compound  space group  case  theory  remark  result  lab value
cubic Mn-Ga compound MnGa12  No. 204  copper replacing manganese (Cu(Mn)), 1 out of 4  r2SCAN+rVV10  -  mean density of states in a window of roughly ±0.4 eV centred on EF 0.358 states/eV per atom; spin polarization P close to the Fermi level -12.55 %; maximum local spin moment 3.474 Bohr magnetons  -
tetragonal Co-Pt compound Co3Pt5 (110) surface  No. 123  7.6 Å thick film  HSEsol  doubtful: the cells may be in different spin or electronic states, so their differences needn't come from the stated change  mean density of states in a window of roughly ±0.2 eV centred on EF 0.299 states/eV per atom; spin polarization P close to the Fermi level -10.61 %; maximum local spin moment 2.540 Bohr magnetons  -
monoclinic ordered Mg0.4Cd0.6S0.6Te0.4  No. 8  neutral hydrogen in an interstitial position (H(i)), 30-site supercell, all Δμ = 0 relative to the elemental phases  HSE06  doubtful: it includes the strain energy of another functional's geometry  E_form 1.4 eV  -
In3GaTe2Se2  P3m1  neutral Ga vacancy (site 1 of 2), 48-atom cell  LDA  doubtful  total magnetic moment per cell 0.470 Bohr magnetons; maximum local spin moment 0.063 Bohr magnetons  -
PbCl2-type calcium fluoride  -  barium replacing calcium (Ba(Ca)), 1 out of 8  SOGGA11-X  -  theoretical maximum gap around the Fermi energy 11.74 eV; theoretical energy gap between occupied and unoccupied states 11.74 eV  undoped CaF2 (Fm-3m): band gap = 12.0 eV (approximate value)
rhombohedral barium gold silicide (BaAu3Si)  No. 146  neutral silicon vacancy defect (Vac(Si)), 35-atom supercell  HISS  -  mean density of states in a window of roughly ±0.4 eV centred on EF 0.252 states/eV per atom  -
awaruite (Ni3Fe)  -  aluminum replacing iron (Al(Fe)), 1 out of 8  PBEsol  -  energy of substitution -1.4 eV  -
hexagonal magnesium rhodium silicide (MgRh6Si4)  No. 187  neutral silicon-on-rhodium antisite defect (Si(Rh)) (5-fold site), 33-atom supercell  rSCAN  -  mean density of states in a window of roughly ±0.4 eV centred on EF 0.327 states/eV per atom  -
cubic ordered RuGe0.5Si0.5  No. 225  -  r²SCAN  -  a 5.925 Å; theoretical density 9.669 g/cm3; mean nearest-neighbor separation 2.566 Å; minimum atomic pair distance r_min 2.566 Å  -
KSnH  P21/m  (010) surface, 11.4 Å film  PBEsol  -  theoretical Eg 0.3 eV  -
orthorhombic niobium vanadium carbide (NbVC)  No. 62  (010) surface plane, 8.9 Å thick film  r²SCAN  -  mean density of states in a window of roughly ±0.2 eV centred on EF 0.491 states/eV per atom  -
monoclinic InSiS3  No. 12  -  LDA  doubtful: it includes the strain energy of another functional's geometry  formation enthalpy -0.6 eV per atom  -
monoclinic Bi2GeO5  No. 8  chlorine replacing oxygen (Cl(O)) (site 3 of 4), 1 out of 20  r²SCAN  doubtful: it includes the strain energy of another functional's geometry  energy of substitution 2.2 eV  -
trigonal Ni-Cu-Al compound Ni2Cu4Al9  No. 164  neutral interstitial nickel (Ni(i)), 45-atom supercell  r²SCAN  -  mean density of states in a window of roughly ±0.4 eV centred on EF 0.219 states/eV per atom  -
SnPt2S4Se2  P3m1  -  HSE06+D3  -  a 3.619 Å; c lattice constant 16.70 Å  -
rhombohedral Na3MoO3F3  No. 146  neutral sodium vacancy defect (Vac(Na)) (site 3 of 3), 30-atom supercell  r²SCAN  -  total magnetic moment per cell 1 Bohr magnetons; maximum local spin moment 0.258 Bohr magnetons  -